Computed values

Crystal  Space group  Case  Theory  Result
MgZn$_4$Te$_5$  Cm  neutral vacant zinc site (VZn) (site 3 of 4), 30 atoms per supercell  DFT (PBEsol)  average outward displacement of the defect's nearest neighbors -0.171 Å; largest host-atom relaxation distance 0.181 Å
GeCr$_2$SiSe$_6$  R3  -  DFT (LDA)  maximum site-projected spin moment 2.818 μ_B
O$_3$I  P-1  sheet, 2L  PBE0@PBE  electron affinity (EA) 5.54 eV
AlP  -  (110) film, approximately 8 Å thick, with As on the outermost P sites  hybrid DFT (HSE06)  computed lowest direct bandgap 2.361 eV